- hydroxylated (-111) facet of monoclinic HfO2 carrying 2.3 terminal OH per nm², 2.3 bridging OH per nm² and 2.3 H2O per nm², etch step *Hf + *OH + HBr(g) → *Hf-Br + H2O(g) (HBr turning OH into H2O), 1.31 nm² cell: r2SCAN+rVV10 (remark: not checked against measurements) energy of reaction between the separated reactants and the separated products -0.52 eV, reaction energy to the adsorbed products, referenced to the separated reactants, excluding desorption -1.70 eV, ΔE_des of the gaseous product 1.17 eV
- C2H4(a) → CH2CH(a) + H(a) step on the C49-TiSi2(021) slab terminated by Si (bulk cell with a < c < b): rev-vdW-DF2 C–H distance in the transition state, breaking bond 1.60 angstrom, ν_imag of the transition state (magnitude, slab frozen) 966 1/cm, net adsorbate charge at the transition state from Bader analysis -1.66 e, E_ZPE(TS) − E_ZPE(IS) -0.18 eV
- clean (110) facet of Mo, reaction SiMe3(NHSiMe3) → SiMe3* + NHSiMe3* (SiMe3(NHSiMe3) = hexamethyldisilazane), 1.12 nm² cell: r2SCAN+rVV10 (remark: this method missed its lab check on barriers; from a constrained structure, not a true saddle) energy barrier with respect to the adsorbed state 0.07 eV, energy of the transition state with respect to the separated reactants -1.01 eV
- Li adatom on free-standing O-doped 1H-MoS2 monolayer (one upper-face S replaced by O): RPBE on r2SCAN+rVV10 geometries (remark: the same calculation in r2SCAN+rVV10 missed its lab check) binding energy at the global-minimum site with respect to the free atom, positive if bound 1.79 eV, saddle-point energy for permeation relative to the free atom 3.20 eV, relative energy of the deepest site (zero: adatom on pristine sheet) -0.39 eV, ΔE_TS for passing through the sheet (ref. adatom on pristine sheet) 4.61 eV
- bare Rh(111), surface Rh atom (bonded to 9 Rh, and to Ru of the adsorbate; level with the adsorbate-free surface's top heavy atom) beside the adsorbed product of the step Ru(dmbd)(CO)3 → Ru(dmbd)(CO)2* + CO* (dmbd = 2,3-dimethylbutadiene), coverage 1.01 per nm²: r2SCAN+rVV10 (remark: the product may have lower forms) smallest bond length d(Rh–Rh) 2.64 angstrom, longest Rh–Rh bond 2.75 angstrom, bond length between surface Rh and adsorbate Ru 2.61 angstrom
- B33 HfNi [Cmcm], r2SCAN structure, axes a < c < b: r²SCAN G/A (ballistic) across (001) 0.435 ×10¹⁵ S/m², G/A (ballistic) across (100) 0.579 ×10¹⁵ S/m², G/A (ballistic) across (010) 0.516 ×10¹⁵ S/m², G/A (ballistic) across (110) 0.576 ×10¹⁵ S/m², G/A (ballistic) across (101) 0.569 ×10¹⁵ S/m², G/A (ballistic) across (011) 0.455 ×10¹⁵ S/m²
- gas-phase reaction BiH2(NHMe) → BiH3 + HN=CH2: PBE0-D3(BJ) magnitude of the imaginary vibrational frequency at the first-order saddle point 870 1/cm, d(C-H) of the breaking bond in the transition state 2.060 angstrom, d(Bi-N) of the breaking bond in the transition state 2.291 angstrom, d_TS(Bi-H), forming bond 2.205 angstrom
- P(NMe2)3 adsorbed on bare Cu(111), coverage 1.14 per nm², intact: rev-vdW-DF2 (remark: the same calculation in r2SCAN+rVV10 missed its lab check) adsorption energy (negative if bound) -1.33 eV
- AlN (wurtzite), Sr content 8.33% and Hf content 8.33% of cation sites, stress-free, one quasi-random Al40Sr4Hf4N48 cell: GGA-PBEsol (remark: the same calculation in r2SCAN+rVV10 missed its lab check) optical dielectric constant normal to the c-axis 5.14, electronic dielectric constant along [0001] 5.39
- TiO2 (anatase, 8 f.u. cell, 1 Si in place of Ti), (101) film at +2% biaxial strain, space group Cm: DD-PBE0 on r2SCAN+rVV10 geometries (remark: not checked against measurements) computed band gap E_g 3.29 eV
- second transition state in the aqueous oxidation of the Si-Si bond of SiF2-Si on an edge of a ten-atom cage cut from silicon and capped with H, as on a (100) face (a cluster model of silicon) by peracetic acid, 3 further explicit waters, etchant at 1 mol/L, multistep oxidation; at this point: Si-O forms, Si-Si breaks, O-O breaks and H transfer: B3LYP-D4/C-PCM Si–Si distance to the leaving group 2.444 angstrom, imaginary frequency (absolute value) 435 1/cm
- initially bare Si(100), with buckled dimers (p(2×2)), after adsorbing 3.4 HBr per nm², 1.18 nm² cell: RPBE//r2SCAN+rVV10 (remark: r2SCAN+rVV10 missed its lab check on level shifts) vacuum-level shift ΔE_vac from the unmodified surface, with the slab-interior potential as reference 0.27 eV